Calculations on a nanosheet of CaH4ZnO4 (both in-plane lattice constants changed by -1%) with rev-vdW-DF2 yield an electron effective mass m* of 0.48 m_0.